We ran r2SCAN on the (11-20) surface of InGa3P4 (space group P3m1) (7.9 Å film) and found that its electron affinity (EA) is 3.73 eV. We ran PBE on ilmenite-type lithium metatantalate(11-20) (space group R-3) (film thickness 7.9 Å) and found that its electron affinity (EA) is 2.84 eV.